Q: What does r2SCAN+rVV10 give for lone aluminum atom on a free-standing one-layer 1T-PtSe2 membrane with one missing Se atom in the top face (at the saddle point for penetration through the sheet) (remark: the spin state depends on the k-mesh)?
A: The local magnetic moment on the Al atom from Hirshfeld partitioning is 0.03 μ_B and the total magnetisation is 1 μ_B.

Q: What does r2SCAN+rVV10 give for one Al atom on free-standing pristine graphene (where it lands) (remark: the spin state depends on the k-mesh)?
A: The local magnetic moment on the Al atom from Hirshfeld partitioning is 0.00 μ_B and the total magnetisation is 0 μ_B.

Task: estimate the r2SCAN+rVV10 result for lone aluminum adatom on suspended monolayer 1H-WS2 with one oxygen dopant replacing an S atom of the upper face (adatom arriving from the upper side, at its relaxed position) (remark: the spin state depends on the k-mesh).
Answer: local magnetic moment on the Al atom from Hirshfeld partitioning 0.00 μ_B and total magnetisation 1 μ_B

Q: What does r2SCAN+rVV10 give for one Al atom on free-standing monolayer 1T-HfSe2 with one Se vacancy in the upper face (where it lands from below) (remark: the spin state depends on the k-mesh)?
A: The local magnetic moment on the Al atom from Hirshfeld partitioning is 0.00 μ_B and the total magnetisation is 3 μ_B.